Simulation summary

| Formula | Space group | Case | Theory | Remark | Result |
|---|---|---|---|---|---|
| ScReC2 | P6_3/mmc, No. 194 | - | r2SCAN meta-GGA | - | transport spin polarisation P_t (negative for minority spin) 0.00 %; ħω_p (minimum over directions) 0.28 eV; largest plasma energy ħω_p along any direction 2.38 eV; electron mean free path–resistivity product λρ_0 75.1 10⁻¹⁶ Ω m²; ρλ along the best axis 50.4 10⁻¹⁶ Ω m²; rms electron velocity at the Fermi level 5.33 10⁵ m/s |
| Li2PdAu | P4/mmm, No. 123 | - | r2SCAN meta-GGA | - | bulk modulus K 70 GPa |
| sulvanite-type copper tantalum telluride | - | temperature: 300, bands: hse06, carriers: holes, doping: 19 | perturbation theory (r2SCAN) | - | ε_inf specified in the AMSET settings 8.9 |
| TaNb5InSb | Pmm2 | - | r2SCAN meta-GGA | - | bulk modulus K 173 GPa |
| Li3PbBi3Te7 | R3, No. 146 | temperature: 600, bands: hse06, carriers: electrons, doping: 19 | r2SCAN's bands fitted to HSE06's (with spin-orbit coupling) | - | input bandgap (HSE06+SOC) 0.57 eV |
| Cd2InAsS2 | Cmc2_1, No. 36 | - | r2SCAN+rVV10 | - | formation energy -0.61 eV per atom |
| Cs4SeCl2 | Cmmm, No. 65 | - | r2SCAN meta-GGA | - | bulk modulus K 7 GPa |
| BiAlTeO6(0001) surface | P-31c, No. 163 | - | r2SCAN meta-GGA | - | γ_surf 0.83 J m-2 |
| Fe2VAl | I-4m2, No. 119 | - | r2SCAN meta-GGA | - | formation energy -0.13 eV per atom |
| BaRu2O8(010) surface | C2/m, No. 12 | - | r2SCAN meta-GGA | - | WF 5.90 eV |
| CdSn2O5 | Cmcm, No. 63 | - | r2SCAN+rVV10 | - | net magnetic moment μ 0.00 μB/atom |
| YSc3B8 | P6/mmm, No. 191 | spin-orbit: if heavy | phonons alone in r2SCAN, at 300 K | - | ρ_ph(300 K) from r2SCAN with any SOC correction 10.89 μΩ·cm; electron λ_mfp (300 K, r2SCAN, any SOC correction applied) 11.8 nm |
| TbReCo(101) surface | Imma, No. 74 | - | r2SCAN meta-GGA | - | γ_surf 1.75 J m-2 |
| Ru3OsSi4 | Im-3m, No. 229 | - | r2SCAN meta-GGA | - | bulk modulus K 289 GPa |
| CsAu3S2 | P-3m1, No. 164 | temperature: 900, bands: hse06, carriers: holes, doping: 19 | perturbation theory (r2SCAN) | - | ε_inf specified in the AMSET settings 5.0 |
| Mg2WMoN4(10-10) surface | P-6m2, No. 187 | - | r2SCAN meta-GGA | may be polar | γ_surf 2.71 J m-2 |
| CaSbS2F | Pca2_1, No. 29 | - | r2SCAN+rVV10 | - | density 3.90 g/cc; energy relative to competing phases -4 meV/atom; cohesive energy (E_coh) 4.36 eV per atom |
| CsVF3 | Pm-3m | - | HSE06 hybrid DFT | - | calculated electronic band gap 4.90 eV |
| MnB4 | Immm | (121) surface | r2SCAN meta-GGA | - | WF 5.05 eV |
| MgZnWO4F2 | P2/c, No. 13 | - | r2SCANh | without LO-TO splitting | ω_max(Γ) 936 cm⁻¹ |
| Hf2IrAl3 | P2_1/m, No. 11 | - | Meep, on r2SCAN | - | dense-line contrast of the mask 92.8 %; mask-induced best-focus difference between two pitches 8.4 nm |
| CuCdMnPtO6 | Pmmm, No. 47 | temperature: 300 | Boltzmann equation in r2SCAN+rVV10 | without scattering by electrons or spins | lattice thermal conductivity (κ_xx + κ_yy + κ_zz)/3 at 300 K (r2SCAN, BTE) 14.97 W/(m·K); lowest directional κ_L at 300 K (r2SCAN+vdW) 10.19 W/(m·K); κ_L,max/κ_L,min (r2SCAN+vdW, 300 K) 2.1 |
| K2Hg3Cd3Po4Te3 | P3 | - | r2SCAN+rVV10 | - | mean atomic volume 34.5 Å3/atom |
| Sc2Al5Si(111) surface | P4/mmm, No. 123 | - | r2SCAN+rVV10 | - | γ_surf 1.39 J m-2 |